orthorhombic TiP₂ (Pnma) (geometry optimized at the r²SCAN level, axis convention b < a < c) was studied in LAK, where its a-axis ρ₀λ figure of merit in the constant-mean-free-path approximation equals 35.3 ×10⁻¹⁶ Ω m², its ρλ along the b axis at constant λ equals 32.9 ×10⁻¹⁶ Ω m², its ρ₀λ product along c (constant mean free path approximation) equals 74.4 ×10⁻¹⁶ Ω m² and its ρ0λ from the directionally averaged conductivity in the constant-mean-free-path approximation equals 41.6 ×10⁻¹⁶ Ω m².
Within r2SCAN, orthorhombic La₃Ni₃Zn (Cmcm) (crystal structure from r²SCAN, cell edges a, b, c in order of increasing length) is found to have an a-axis ρ₀λ figure of merit in the constant-mean-free-path approximation of 15.1 ×10⁻¹⁶ Ω m², a ρλ along the b axis at constant λ of 28.1 ×10⁻¹⁶ Ω m², a ρ₀λ product along c (constant mean free path approximation) of 21.7 ×10⁻¹⁶ Ω m² and a ρ0λ from the directionally averaged conductivity in the constant-mean-free-path approximation of 20.3 ×10⁻¹⁶ Ω m².
Within LAK, orthorhombic Y₂Ni₃Si₅ (Ibam) (r2SCAN-relaxed structure, c < a < b) is found to have an a-axis ρ₀λ figure of merit in the constant-mean-free-path approximation of 35.2 ×10⁻¹⁶ Ω m², a ρλ along the b axis at constant λ of 22.1 ×10⁻¹⁶ Ω m², a ρ₀λ product along c (constant mean free path approximation) of 19.1 ×10⁻¹⁶ Ω m² and a ρ0λ from the directionally averaged conductivity in the constant-mean-free-path approximation of 23.8 ×10⁻¹⁶ Ω m².
Within r2SCAN, orthorhombic Ni₃Sn (Pmmn) (r2SCAN-relaxed structure, a < c < b) is found to have an a-axis ρ₀λ figure of merit in the constant-mean-free-path approximation of 8.76 ×10⁻¹⁶ Ω m², a ρλ along the b axis at constant λ of 12.8 ×10⁻¹⁶ Ω m², a ρ₀λ product along c (constant mean free path approximation) of 9.66 ×10⁻¹⁶ Ω m² and a ρ0λ from the directionally averaged conductivity in the constant-mean-free-path approximation of 10.1 ×10⁻¹⁶ Ω m².
Within HSE06, BaTl4 (C2/m) (r2SCAN structure, axes b < c < a) is found to have a ρ0λ from the directionally averaged conductivity in the constant-mean-free-path approximation of 27.0 ×10⁻¹⁶ Ω m².
hexagonal TiReSi (P6̄2m) (structure optimized with r2SCAN) was studied in LAK, where its a-axis ρ₀λ figure of merit in the constant-mean-free-path approximation equals 60.8 ×10⁻¹⁶ Ω m², its ρ₀λ product along c (constant mean free path approximation) equals 19.8 ×10⁻¹⁶ Ω m² and its ρ0λ from the directionally averaged conductivity in the constant-mean-free-path approximation equals 35.9 ×10⁻¹⁶ Ω m².
Rh5Si3 (Pbam) (r2SCAN structure, axes c < a < b) was studied in PBEsol, where its a-axis ρ₀λ figure of merit in the constant-mean-free-path approximation equals 16.7 ×10⁻¹⁶ Ω m², its ρλ along the b axis at constant λ equals 27.6 ×10⁻¹⁶ Ω m², its ρ₀λ product along c (constant mean free path approximation) equals 15.9 ×10⁻¹⁶ Ω m² and its ρ0λ from the directionally averaged conductivity in the constant-mean-free-path approximation equals 18.9 ×10⁻¹⁶ Ω m².
orthorhombic Na₂Tl (C222₁) (r2SCAN-relaxed structure, a < c < b) was studied in r2SCAN with spin–orbit coupling (remark: its Fermi surface is small, so slight doping could change this greatly), where its a-axis ρ₀λ figure of merit in the constant-mean-free-path approximation equals 119 ×10⁻¹⁶ Ω m², its ρλ along the b axis at constant λ equals 178 ×10⁻¹⁶ Ω m², its ρ₀λ product along c (constant mean free path approximation) equals 170 ×10⁻¹⁶ Ω m² and its ρ0λ from the directionally averaged conductivity in the constant-mean-free-path approximation equals 151 ×10⁻¹⁶ Ω m².
Within PBEsol, Chevrel-phase YMo₆Se₈ (structure optimized with r2SCAN) is found to have an a-axis ρ₀λ figure of merit in the constant-mean-free-path approximation of 103 ×10⁻¹⁶ Ω m², a ρ₀λ product along c (constant mean free path approximation) of 25.5 ×10⁻¹⁶ Ω m² and a ρ0λ from the directionally averaged conductivity in the constant-mean-free-path approximation of 51.2 ×10⁻¹⁶ Ω m².
Chevrel-phase NaMo₆Se₈ (structure optimized with r2SCAN) was studied in HSE06, where its a-axis ρ₀λ figure of merit in the constant-mean-free-path approximation equals 43.2 ×10⁻¹⁶ Ω m², its ρ₀λ product along c (constant mean free path approximation) equals 73.3 ×10⁻¹⁶ Ω m² and its ρ0λ from the directionally averaged conductivity in the constant-mean-free-path approximation equals 50.1 ×10⁻¹⁶ Ω m².
RhP3 (Im-3) (r2SCAN structure) was studied in r2SCAN (remark: its Fermi surface is small, so slight doping could change this greatly), where its product of bulk resistivity and electron mean free path, ρ₀λ, for constant mean free path equals 264 ×10⁻¹⁶ Ω m².
Within PBEsol, tetragonal Mo₅As₄ (I4/m) (structure optimized with r2SCAN) is found to have an a-axis ρ₀λ figure of merit in the constant-mean-free-path approximation of 36.4 ×10⁻¹⁶ Ω m², a ρ₀λ product along c (constant mean free path approximation) of 9.38 ×10⁻¹⁶ Ω m² and a ρ0λ from the directionally averaged conductivity in the constant-mean-free-path approximation of 18.6 ×10⁻¹⁶ Ω m².
Within r2SCAN, hexagonal Lu₅Si₃ (P6₃/mcm) (structure optimized with r2SCAN) is found to have an a-axis ρ₀λ figure of merit in the constant-mean-free-path approximation of 38.7 ×10⁻¹⁶ Ω m², a ρ₀λ product along c (constant mean free path approximation) of 30.4 ×10⁻¹⁶ Ω m² and a ρ0λ from the directionally averaged conductivity in the constant-mean-free-path approximation of 35.5 ×10⁻¹⁶ Ω m².
Within LAK, NaPd3Si2 (Imm2) (r2SCAN structure, axes c < a < b) is found to have an a-axis ρ₀λ figure of merit in the constant-mean-free-path approximation of 34.8 ×10⁻¹⁶ Ω m², a ρλ along the b axis at constant λ of 27.8 ×10⁻¹⁶ Ω m², a ρ₀λ product along c (constant mean free path approximation) of 32.1 ×10⁻¹⁶ Ω m² and a ρ0λ from the directionally averaged conductivity in the constant-mean-free-path approximation of 31.3 ×10⁻¹⁶ Ω m².
hexagonal Li₂CuAs (P6₃/mmc) (structure optimized with r2SCAN) was studied in HSE06, where its a-axis ρ₀λ figure of merit in the constant-mean-free-path approximation equals 91.7 ×10⁻¹⁶ Ω m², its ρ₀λ product along c (constant mean free path approximation) equals 274 ×10⁻¹⁶ Ω m² and its ρ0λ from the directionally averaged conductivity in the constant-mean-free-path approximation equals 118 ×10⁻¹⁶ Ω m².
Within HSE06, C11b WSi₂ (remark: not checked against measurements) is found to have an a-axis ρ₀λ figure of merit in the constant-mean-free-path approximation of 58.8 ×10⁻¹⁶ Ω m², a ρ₀λ product along c (constant mean free path approximation) of 52.0 ×10⁻¹⁶ Ω m² and a (ρ₀λ)_avg, average over transport directions, constant mean free path of 56.3 ×10⁻¹⁶ Ω m².
filled beta-Mn-type Mo₃Re₂C (structure optimized with r2SCAN) was studied in PBEsol, where its product of bulk resistivity and electron mean free path, ρ₀λ, for constant mean free path equals 19.2 ×10⁻¹⁶ Ω m².
Within PBEsol, cubic ScNi₄Sn (F4̄3m) (structure optimized with r2SCAN) is found to have a product of bulk resistivity and electron mean free path, ρ₀λ, for constant mean free path of 15.0 ×10⁻¹⁶ Ω m².
Within r2SCAN with spin–orbit coupling, Heusler MgNi₂In (structure optimized with r2SCAN) is found to have a product of bulk resistivity and electron mean free path, ρ₀λ, for constant mean free path of 7.65 ×10⁻¹⁶ Ω m².
Within r2SCAN with spin–orbit coupling, Ta3B4 (Immm) (r2SCAN structure, axes a < b < c) is found to have an a-axis ρ₀λ figure of merit in the constant-mean-free-path approximation of 9.50 ×10⁻¹⁶ Ω m², a ρλ along the b axis at constant λ of 11.5 ×10⁻¹⁶ Ω m², a ρ₀λ product along c (constant mean free path approximation) of 13.4 ×10⁻¹⁶ Ω m² and a ρ0λ from the directionally averaged conductivity in the constant-mean-free-path approximation of 11.2 ×10⁻¹⁶ Ω m².
Within r2SCAN, L21 Ni₂ZrSn (structure optimized with r2SCAN) is found to have a product of bulk resistivity and electron mean free path, ρ₀λ, for constant mean free path of 13.7 ×10⁻¹⁶ Ω m².
tetragonal LaRu₂Ge₂ (I4/mmm) (structure optimized with r2SCAN) was studied in HSE06, where its a-axis ρ₀λ figure of merit in the constant-mean-free-path approximation equals 27.8 ×10⁻¹⁶ Ω m², its ρ₀λ product along c (constant mean free path approximation) equals 10.9 ×10⁻¹⁶ Ω m² and its ρ0λ from the directionally averaged conductivity in the constant-mean-free-path approximation equals 18.4 ×10⁻¹⁶ Ω m².
hexagonal Lu₅Ge₃C (P6₃/mcm) (structure optimized with r2SCAN) was studied in PBEsol, where its a-axis ρ₀λ figure of merit in the constant-mean-free-path approximation equals 44.9 ×10⁻¹⁶ Ω m², its ρ₀λ product along c (constant mean free path approximation) equals 13.5 ×10⁻¹⁶ Ω m² and its ρ0λ from the directionally averaged conductivity in the constant-mean-free-path approximation equals 25.3 ×10⁻¹⁶ Ω m².
Within LAK, hexagonal Li₅Ni₃N₃ (P6̄2m) (remark: not checked against measurements) is found to have an a-axis ρ₀λ figure of merit in the constant-mean-free-path approximation of 235 ×10⁻¹⁶ Ω m², a ρ₀λ product along c (constant mean free path approximation) of 3.97 ×10⁻¹⁶ Ω m² and a (ρ₀λ)_avg, average over transport directions, constant mean free path of 11.5 ×10⁻¹⁶ Ω m².
Within r2SCAN, CaRh3B2 (P6/mmm) (r2SCAN structure) is found to have an a-axis ρ₀λ figure of merit in the constant-mean-free-path approximation of 28.1 ×10⁻¹⁶ Ω m², a ρ₀λ product along c (constant mean free path approximation) of 16.6 ×10⁻¹⁶ Ω m² and a ρ0λ from the directionally averaged conductivity in the constant-mean-free-path approximation of 22.8 ×10⁻¹⁶ Ω m².
Within PBEsol, Ti2Ni-type Hf₂Rh (structure optimized with r2SCAN) is found to have a product of bulk resistivity and electron mean free path, ρ₀λ, for constant mean free path of 21.8 ×10⁻¹⁶ Ω m².
CaCu5-type SrCu₅ (P6/mmm) (structure optimized with r2SCAN) was studied in HSE06, where its a-axis ρ₀λ figure of merit in the constant-mean-free-path approximation equals 14.5 ×10⁻¹⁶ Ω m², its ρ₀λ product along c (constant mean free path approximation) equals 7.10 ×10⁻¹⁶ Ω m² and its ρ0λ from the directionally averaged conductivity in the constant-mean-free-path approximation equals 10.8 ×10⁻¹⁶ Ω m².
CaAu4Cd2 (I4/mmm) (r2SCAN structure) was studied in r2SCAN with spin–orbit coupling, where its a-axis ρ₀λ figure of merit in the constant-mean-free-path approximation equals 16.1 ×10⁻¹⁶ Ω m², its ρ₀λ product along c (constant mean free path approximation) equals 19.4 ×10⁻¹⁶ Ω m² and its ρ0λ from the directionally averaged conductivity in the constant-mean-free-path approximation equals 17.1 ×10⁻¹⁶ Ω m².
Within PBEsol, L21 Ni₂VAl (remark: not checked against measurements; the phonons aren't converged; the lattice has imaginary phonons at 295 K in one or more functionals) is found to have a product of bulk resistivity and electron mean free path, ρ₀λ, for constant mean free path of 10.2 ×10⁻¹⁶ Ω m².
Within PBEsol, tetragonal La₃Ni₂B₂N₃ (I4/mmm) (structure optimized with r2SCAN) is found to have an a-axis ρ₀λ figure of merit in the constant-mean-free-path approximation of 11.3 ×10⁻¹⁶ Ω m², a ρ₀λ product along c (constant mean free path approximation) of 32.2 ×10⁻¹⁶ Ω m² and a ρ0λ from the directionally averaged conductivity in the constant-mean-free-path approximation of 14.5 ×10⁻¹⁶ Ω m².
Nb₂SnC MAX phase was studied in HSE06 (remark: not checked against measurements), where its a-axis ρ₀λ figure of merit in the constant-mean-free-path approximation equals 10.0 ×10⁻¹⁶ Ω m², its ρ₀λ product along c (constant mean free path approximation) equals 18.4 ×10⁻¹⁶ Ω m² and its (ρ₀λ)_avg, average over transport directions, constant mean free path equals 11.8 ×10⁻¹⁶ Ω m².
tetragonal SrPd₂Ge₂ (I4/mmm) (structure optimized with r2SCAN) was studied in HSE06, where its a-axis ρ₀λ figure of merit in the constant-mean-free-path approximation equals 11.0 ×10⁻¹⁶ Ω m², its ρ₀λ product along c (constant mean free path approximation) equals 11.7 ×10⁻¹⁶ Ω m² and its ρ0λ from the directionally averaged conductivity in the constant-mean-free-path approximation equals 11.2 ×10⁻¹⁶ Ω m².